First-principles data

α-Ga2O3 (R-3c, no. 167), erbium-on-gallium substitution (ErGa); r2SCAN with HSE06 band edges; only stable charge: 0.00 e
α-GeSe, tellurium-on-selenium substitution (TeSe); r2SCAN+rVV10 with HSE06 band edges; only stable charge: 0.00 e
InAl3As4 (P-43m), La on Al's site, an ordered alloy; HSE06 hybrid DFT; only stable charge: 0.00 e
macedonite (O3PbTi), barium-on-lead substitution (BaPb); r2SCAN with HSE06 band edges; only stable charge: 0.00 e